Simulation summary

crystal; symmetry; method; DOS within ~0.2 eV of E_F [states/eV per atom]
GaScSi2; P-3m1, No. 164; r2SCAN+SOC; 0.279